Calculated properties

Q: What does rev-vdW-DF2 give for an ordered monolayer of the amine C4H11N (R-NH2 → RNH2*, R = butyl) on bare rutile SnO2(110) (molecules packed at 2.33 per nm², 1 to a cell) (remark: this kind of calculation missed its lab check; sensitive to the slab's thickness; such tilts were far too large)?
A: The tilt angle of the tails relative to the surface normal is 63 degrees.